Computed values

Within r2SCAN, Gd$_{3}$NbO$_{7}$ (space group Pc) is found to have a largest spin moment within a sphere of 6.86 μB, a mean spin splitting in the top 1 eV of filled states of 0.022 eV, a mean spin splitting in the bottom 1 eV of empty states of 0.008 eV and a best other order less best altermagnet of 0.0 meV per magnetic atom.
ScSnMoO$_{6}$ (space group P4$_{2}$nm) was studied in r²SCAN+U, where its largest spin moment within a sphere equals 0.55 μB, its mean spin splitting in the top 1 eV of filled states equals 0.015 eV, its mean spin splitting in the bottom 1 eV of empty states equals 0.056 eV and its best other order less best altermagnet equals 0.2 meV per magnetic atom.